{"compound": "Sc2Se3", "space_group": "C2/c, #15", "system": "neutral Se vacancy (V_Se) (site 2 of 2), 30-atom cell", "method": "r²SCAN", "remark": "doubtful: the moment doesn't fit the electron count, so bands are partly filled on this k-mesh", "net spin magnetisation per cell [μB]": 1.081, "max. atomic spin moment m_s [μB]": 0.128}
{"compound": "PoBiBr", "space_group": "P3m1, #156", "system": "two-dimensional structure, 2 layers", "method": "rVV10", "remark": "doubtful", "CBM depth below vacuum [eV]": 4.02}
{"compound": "Sc5As4Se", "space_group": "Immm, #71", "system": "neutral O in an interstitial position (O_i), 30-atom cell", "method": "r2SCAN+D3(BJ)", "density of states N(E) averaged over approximately E_F ± 0.4 eV [states/eV per atom]": 0.139}
{"compound": "Ti2TaRu6Al3(10-10) slab", "space_group": "P-3m1, #164", "system": "7.4 Å film", "method": "vdW-DF2", "density of states N(E) averaged over approximately E_F ± 0.2 eV [states/eV per atom]": 0.750}